Calculated properties

[revTPSS] ClCs2HgI5Pd in Fmm2, orthorhombic (remark: doubtful: it includes the strain energy of another functional's geometry): Cs2PdHgCl6–Cs2PdHgI6 mixing energy (I4/mmm endmembers as reference) = 3.923 meV/atom